At the PBE level, the (110) surface plane of tetrataenite (FeNi) (8.7 Å thick) shows a net moment of 1.72 μB/atom.
At the PBEsol level, VHfO$_4$ (space group No. 113) shows a net moment of 0.17 μB/atom.
At the PBEsol level, WCuSrBaO$_6$ (space group No. 82) shows a net moment of 0.08 μB/atom.
As measured, FeCo (Pm-3m) has a saturation moment per atom of 2.35 μB (CsCl type (B2), atomically ordered). At the PBEsol level, B2 FeCo (space group No. 221) shows a net moment of 2.24 μB/atom.
At the PBE level, a slab model of the (10$\bar{1}$0) surface of Co (cobalt) (about 11 Å thick, with iron in place of the outermost cobalt) shows a net moment of 1.85 μB/atom.